Calculations on BaO (P63/mmc) with DFT-HSE06 yield a calculated electronic band gap of 3.48 eV. Experiment gives BaO (Fm-3m) a band gap of 4.2 eV (single crystal).

Calculations on CsKCuI3 (Cmcm) (no spin) with r2SCAN+rVV10 yield a calculated electronic band gap of 2.69 eV.